Calculated properties

r2SCAN gives Er on Zr's site in ZrO2 in P42/nmc (remark: this charge state isn't settled) a Bader charge of the Er atom in charge state +1 of 2.22 e.
r2SCAN gives erbium substituting for indium in Al<sub>7</sub>InN<sub>8</sub> in #8 (an ordered alloy) a Bader charge of the Er atom in charge state 0 of 1.87 e.
r2SCAN gives Er_Hf in baddeleyite-type HfO2 a Bader charge of the Er atom in charge state +1 of 2.19 e and a Bader charge of the Er atom in charge state -1 of 2.20 e.